Compound, Space group, Case, Method, Result
palladium selenite (PdSeO3), -, "neutral palladium on the selenium site in a sheet, 40-atom cell", r2SCAN meta-GGA, out-of-plane distance between the outermost atoms 4.425 Å; average outward displacement of the defect's nearest neighbors 0.229 Å; maximum atomic displacement in the host lattice 0.574 Å
GaBNP, -, "neutral gallium on the boron site in a sheet, 32-atom cell", GGA-PBEsol, out-of-plane distance between the outermost atoms 3.715 Å; maximum atomic displacement in the host lattice 0.539 Å
NbPo2H, No. 160, "2D sheet, 1 layer", HSE06+D3, out-of-plane distance between the outermost atoms 3.995 Å; lattice constant a 3.640 Å
Ti2SiAsTe2, -, "neutral Te vacancy in a sheet, 24-atom cell", r2SCAN meta-GGA, out-of-plane distance between the outermost atoms 6.658 Å; average outward displacement of the defect's nearest neighbors 0.116 Å; maximum atomic displacement in the host lattice 0.118 Å